Crystal  Case  Method  Remark  Result
Co at the symmetric [1-210] tilt grain boundary with (10-13) boundary plane in hcp Ru  one solute atom per 0.67 nm²  r2SCAN meta-GGA  not checked against measurements; the host has moments that may be an artifact  free-surface segregation energy, ΔE_seg^FS, relative to substitutional solute in bulk Ru, with the solute where cleavage leaves it (negative = segregation favored) -0.73 eV
S segregant at the Ti-terminated Ru(0001)/TiN(111) coincidence interface  one solute atom per 1.01 nm², matched at 16:13 surface cells, rotated by 13.9°, TiN strained by 0.3% and 0.3%  r2SCAN meta-GGA  not checked against measurements; an idealized interface, with no sites tried inside the TiN; the conductor would break within itself first  free-surface segregation energy of a substitutional solute in ruthenium, segregated to the Ru fracture surface (negative if bound) -4.79 eV
Co at the coincidence interface between Ru(0001) and β-Si3N4(0001)  one solute atom per 1.58 nm², matched at 25:3 surface cells, rotated by 30°, Si3N4 strained by 2.6% and 2.6%  r2SCAN meta-GGA  not checked against measurements; an idealized interface, with no sites tried inside the Si3N4; includes a transfer of charge that parted faces wouldn't have  solute free-surface segregation energy, Si3N4 fracture surface vs bulk Ru substitutional site (negative if favourable) -0.16 eV